{"compound": "amorphous multicomponent oxide with In, Ga and Zn cations in a mole ratio of 3:2:1", "system": "O atom (bonded to 1 In and 2 Ga; 3.68 Å from the defect) at an O vacancy (charge 0; the missing O was bonded to 1 In and 2 Ga; nearest metals In at 1.7 Å, Ga at 1.8 Å, Ga at 2.6 Å, Ga at 3.1 Å and In at 3.8 Å)", "method": "LAK on r²SCAN geometries", "remark": "such values missed their lab check; a learned potential made the glass", "quadrupole coupling C_Q of ¹⁷O [MHz]": 4.79}